Calculated properties

* BeZnS2 (beryllium zinc sulfide) (R3m), +3% biaxial strain in the (0001) plane: GW (G₀W₀@PBE) calculated E_g 4.31 eV
* Mg7PbSe6Te2 (Amm2): r²SCAN calculated minimum vertical band gap 2.290 eV
* Ga4Sb3Bi (Pmm2): MACE-MPA-0 (machine-learned potential) Hill-averaged shear modulus G_H 22.75 GPa, Hill-averaged Young's modulus 58.91 GPa
* GaAl2N3 (P3m1), +3% shear strain between [11-20] and [1-100]: GGA-PBE electron effective mass m* 0.23 m0